r2SCAN+rVV10 run on orthorhombic Al1 As1 Cd2 S2 (space group #44) finished: crystal density = 4.51 g/cm³, ΔE vs. competing phases = -10 meV per atom, E_coh = 3.36 eV per atom